Compound & Space group & Case & Method & Theoretical energy gap [eV] \\
\hline
K4ZnAsP & R3m & +3% strain applied along the [11-20] axis & revPBE & 0.98 \\
AuScNI & R3m & lattice parameters set to AuGaNI values & rev-vdW-DF2 & 0.00 \\
ordered WS0.5Se1.5 & P3m1 & - & HSE06@PBE & 1.22 \\
Na3Ag3O2I2 & P-4m2 & under biaxial strain of +2% in the (001) plane & PBE0 & 2.42 \\